Task: estimate the r2SCAN+D3(BJ) result for trigonal CoNbTe₂ (space group P3m1).
Answer: lattice parameter a 3.983 Å, cell length c 6.844 Å, theoretical density 7.190 g/cc, average nearest-neighbour interatomic distance 2.495 Å and mean interlayer spacing ⟨d⟩ 6.844 Å

Q: What does AM05 give for the (100) surface plane of tetragonal Ni₂PdTi₂ (space group P4/mbm) (6.7 Å thick)?
A: The DOS near EF (about ±0.2 eV) is 1.027 states/eV per atom.

Task: estimate the HSE06 result for the (110) surface plane of cubic AlPdIrZr (space group F4̄3m) (6.7 Å thick).
Answer: work function φ 4.09 eV

Task: estimate the PBEsol result for F substituting for O (next to 1 Rh) in Ba3CaRh2O9 (space group P-3m1) (1 in 18).
Answer: substitution energy E_sub -1.90 eV

Task: estimate the PBEsol result for the (001) surface plane of orthorhombic PdZrSb (space group Pnma) (11.9 Å thick).
Answer: DOS near EF (about ±0.2 eV) 0.635 states/eV per atom

Task: estimate the HSE06 result for Hf2SnSiO8 (space group Imm2).
Answer: orientationally averaged effective hole mass (harmonic average) 1.648 mₑ

Q: What does PBEsol give for the point defect Ti_W in tetragonal Al₅CuMoW (space group P4/mmm) (on 1 of 4 sublattice sites)?
A: The DOS near EF (about ±0.4 eV) is 0.306 states/eV per atom.

Q: What does PBEsol give for monoclinic Zn₈Cd₂Se₃S₅Te₂ (space group C2)?
A: The cell volume per atom is 22.8 Å³/atom.

Task: estimate the r2SCAN result for the (100) surface plane of B19 AuTi (space group Pmma) (18.4 Å thick).
Answer: surface energy σ 1.65 J m-2

Task: estimate the r2SCAN result for Ca3PClBr2 (space group P4/mmm).
Answer: elastic modulus C44 20.40 GPa, Voigt-Reuss-Hill Poisson ratio ν_VRH 0.225, longitudinal wave speed cL in a polycrystal 5.168 km/s, speed of sound (shear waves, polycrystal) 3.078 km/s and Debye temperature derived from elastic moduli 333.9 K

Task: estimate the PBEsol result for the (110) surface plane of cubic InCuAgY (space group F4̄3m) (9.5 Å thick).
Answer: surface energy σ 1.27 J m-2

Q: What does rev-vdW-DF2 give for the point defect Ge_Si[0] (next to 3 Ge, 2 Si, 2 V and 3 W) in orthorhombic WVGeSi₃ (space group Amm2) (36 atoms/cell)?
A: The DOS near EF (about ±0.4 eV) is 0.329 states/eV per atom.

Q: What does PET-OMAD-S (machine-learned potential) give for the point defect V_Ge[0] in orthorhombic Zn₃Sr₄Ge (space group Pmm2) (32-atom host supercell, chemical potentials taken from the elemental phases)?
A: The formation energy E_f is 1.58 eV.

Task: estimate the HSE06 result for the (101) surface plane of tetragonal ZnCu₂Br₄ (space group I4̄2m) (10.0 Å thick).
Answer: surface energy σ 0.07 J m-2

Q: What does r2SCAN+D3(BJ) give for Ta2ReS5Se (space group Cm)?
A: The ΔEf is -1.11 eV atom⁻¹.

Task: estimate the r2SCAN result for rhombohedral Zn₃S₂Te (space group R3m).
Answer: lattice parameter a 3.986 Å and cell length c 29.40 Å

Q: What does HSE06 give for a neutral Ca vacancy (site 3 of 3) in BaCa6Mg2 (space group P4/mmm) (36-atom cell)?
A: The DOS near EF (about ±0.4 eV) is 0.939 states/eV per atom.

Task: estimate the PBEsol result for the point defect V_Ti[0] in tetragonal NbTiC₂ (space group P4/mmm) (32-atom host supercell, chemical potentials taken from the elemental phases).
Answer: formation energy E_f 6.90 eV

Task: estimate the PBEsol result for the (112̄0) surface plane of rhombohedral NiSr₂Ge (space group R3m) (6.3 Å thick).
Answer: theoretical band-gap energy 0.00 eV

Task: estimate the HISS result for the point defect Zn_Al (4-fold site) in monoclinic TiAl₄O₈ (space group C2/m) (on 1 of 12 sublattice sites).
Answer: theoretical largest eigenvalue gap in the neighborhood of the Fermi level 3.688 eV, theoretical highest occupied to lowest unoccupied eigenvalue gap 0.480 eV, net magnetic moment of the simulation cell (spin only) 1 Bohr magnetons and largest atomic spin magnetic moment 0.364 Bohr magnetons

Q: What does r2SCAN give for the (110) surface plane of tetragonal AlAu₃Mn₂ (space group P4mm) (4.8 Å thick)?
A: The surface energy σ is 0.87 J m-2.

Q: What does vdW-DF-C09 give for the (100) surface plane of tetragonal TaZr₂Si₂ (space group P4/mbm) (6.8 Å thick)?
A: The theoretical band-gap energy is 0.00 eV.

Task: estimate the vdW-DF-cx result for the point defect Ta_Pb in B1 PbSe (on 1 of 16 sublattice sites) (remark: doubtful: the moment doesn't fit the electron count, so bands are partly filled on this k-mesh).
Answer: net magnetic moment of the simulation cell (spin only) 1.279 Bohr magnetons and largest atomic spin magnetic moment 0.859 Bohr magnetons

Q: What does HSE06 give for monoclinic NbTaCd₂O₇ (space group Cm)?
A: The theoretical band-gap energy is 4.89 eV.

Task: estimate the HSE03 result for the point defect In_Pd (next to 8 Ag and 4 Pd) in monoclinic Ag₅Pd₄ (space group C2/m) (on 1 of 16 sublattice sites).
Answer: DOS near EF (about ±0.4 eV) 0.245 states/eV per atom

Task: estimate the HSE06 result for the point defect Br_I in trigonal ThCs₂I₆ (space group P3̄m1) (on 1 of 18 sublattice sites).
Answer: substitution energy E_sub -0.57 eV

Task: estimate the HSE06 result for orthorhombic CdPb₂Te₃ (space group Immm).
Answer: theoretical highest occupied to lowest unoccupied eigenvalue gap 0.175 eV

Q: What does PBEsol give for the point defect As_O (site 1 of 2) in tetragonal NbAlSr₂O₆ (space group I4/m) (on 1 of 24 sublattice sites)?
A: The substitution energy E_sub is 9.07 eV.

Q: What does PET-OMat-S (machine-learned potential) give for the point defect Si_C (site 5 of 6) in trigonal NbTa₂Cr₃C₆ (space group P3m1) (on 1 of 24 sublattice sites)?
A: The substitution energy E_sub is 0.58 eV.

Task: estimate the mBEEF result for tetragonal Ir₂FeW (space group I4/mmm).
Answer: net magnetic moment μ 0.66 μB per atom

Q: What does r2SCAN give for the (100) surface plane of orthorhombic In₅AsSb₄ (space group Imm2) (9.1 Å thick)?
A: The surface energy σ is 0.45 J m-2.

Task: estimate the HSE06 result for a (10-10) film of MgCd3Zn2S6 (about 12 Å thick ({11-20} on the underlying hexagonal axes), with Te for the outermost S).
Answer: theoretical minimum direct band gap 3.165 eV